Calculated properties

NbOI2-type NbOClBr monolayer with Cl-bridged metal dimers (Cl and Br alternating on the bridges), lowest form kept from a search in a 1×2 cell, on the polar form's lattice, space group Pm | r2SCAN+rVV10 (remark: not checked against measurements; only roughly relaxed, and may have returned to the polar or another known form) | total energy with respect to the polar structure: 4 meV per 8-atom cell | magnitude of the vacuum-level difference across it: 0.00 V | separation of the two outermost atomic planes: 3.91 angstrom
amorphous InGaZnO_x (In/Ga/Zn molar ratio 3/2/1), O atom (bonded to 1 In and 2 Ga; 3.82 Å from the defect) at an O vacancy holding one H (charge +1; as H on metal; the missing O was bonded to 1 In, 1 Ga and 1 Zn; nearest metals Ga at 1.7 Å, In at 2.0 Å, Zn at 3.2 Å, Ga at 3.2 Å and In at 3.7 Å) | r2SCAN (remark: such values missed their lab check; a learned potential made the glass; includes a lasting rearrangement of the glass) | ¹⁷O C_Q: 5.62 MHz | quadrupolar asymmetry parameter ηQ: 0.15
clean, distorted cubic TaN(100) surface, F atom (bonded to Ta of the surface; one of 3 alike) of reacted ClF3 (split into Cl (on Ta) and 3 × F (on Ta)), adsorbed at a surface density of 0.65 × 10¹⁴ per cm² | r2SCAN ΔSCF on r2SCAN+rVV10 geometries (remark: not checked against measurements; the thin slab distorts; the surface is metastable, as it has a lower form; the slab is probably too thin, so it may be 0.4 eV off; other products may be lower) | ΔEB(F 1s) + Φ(adsorbate-free surface), relative to the average over 3 F bonded to Cl in gaseous ClF3: -5.63 eV | initial-state part of the F 1s shift (relative to F bonded to Cl in gaseous ClF3, a mean over 3 such atoms, after adding the adsorbate-free surface's work function): -3.13 eV | final-state (screening) part of the F 1s shift (relative to F bonded to Cl in gaseous ClF3, a mean over 3 such atoms, after adding the adsorbate-free surface's work function): -2.50 eV
Be-substituted GaP (F-43m, 3.12% Be occupancy on the Ga site, 7.7×10²⁰ cm⁻³), neutral dopants arranged periodically, fixed undoped r2SCAN cell, without spin-orbit interaction | r2SCAN (remark: the same calculation in HSE06 missed its lab check) | theoretical shift in band-gap energy when the undoped host is given as many holes, balanced by a uniform negative background charge: 0.024 eV | optical effective mass for the same hole doping modelled by a uniform neutralising background instead of dopants: 0.458 mₑ | unscreened plasma frequency ħω_p (undoped host, same hole density, compensating jellium): 1.52 eV
InGaZnO4 (R3m) with I on 1.56% of the O sites (7.7×10²⁰ cm⁻³), crystal with Ga and Zn in separate layers, periodic array of neutral dopants, site beside 1 Ga and 3 Zn, at the undoped r2SCAN lattice, no spin-orbit coupling | r2SCAN (remark: not checked against measurements) | electron–dopant coupling strength (RMS matrix element × cell volume, Δk = 0.60 Å⁻¹, 1.09 eV from the CB edge): 12 eV Å³
aqueous-phase scission of the silicon–germanium bond in Si(OH)2F-GeH3 (a molecular model for SiGe) by the F⁻ ion, 3 additional explicit water molecules, 1 M etchant, associative mechanism | LC-ωPBE-D3(BJ)/SMD//B3LYP-D4 (remark: this method missed its lab check; the change with temperature is unreliable; ωB97M-V's barriers for Ge and SiGe are far above those from measured etch rates) | log10(k_Eyring/s⁻¹) per bond at 80 °C with 1 mol/L etchant: 2.4
wurtzite GaN (space group P63mc), In on Ga's site next to a vacancy of N, charge 0, spin 1/2, about Cs symmetry, nucleus: Ga with 4 N at 1.93 to 1.95 Å, 3.14 Å from the atom with the most spin | r2SCAN on HSE06 geometries | ⁶⁹Ga nuclear quadrupole coupling eQV_zz/h: 3.03 MHz | Voronoi atomic spin population ρ: 0.012 electrons
amorphous InGaZnO_x (In/Ga/Zn molar ratio 3/1/2), O atom (neighbours Ga at 1.82 Å (which has 4 O), Ga at 1.85 Å (4 O), In at 2.17 Å (5 O)), quenched sample no. 5, free of defects, convolved with a 1 eV broadening function, energies calibrated on the observed peak of ZnO | r2SCAN with a full core hole (remark: such values missed their lab check; a learned potential made the glass) | oxygen K-edge photoabsorption onset (defined by σ reaching 0.25 Mb): 532.62 eV | O K-edge XAS centroid (528–548 eV): 538.59 eV | X-ray absorption peak energy Ep (O K edge, 1st of 2 peaks): 536.2 eV | O K-edge absorption peak energy (2nd of 2 peaks): 544.9 eV